Simulation summary

tetragonal Cu<sub>4</sub>MgCa<sub>2</sub> (I4/mcm) by GGA-PBEsol (remark: without LO-TO splitting) → top optical phonon 260 cm-1
hexagonal Al<sub>3</sub>ZnMg<sub>3</sub>Ge<sub>2</sub> (P-62m), (10-10) surface plane, 5.8 Å thick film by LDA → work function 4.08 eV
hexagonal AlCrTi<sub>4</sub>N<sub>2</sub> (P-6m2), (11-20) surface plane, 4.4 Å thick film by GGA-PBEsol → work function 3.57 eV
rhombohedral AlCuRu<sub>4</sub>Mo<sub>2</sub> (R-3m), (11-20) surface plane, 6.4 Å thick film by HSE → density of states within about 0.2 eV of the Fermi level 0.520 states/eV per atom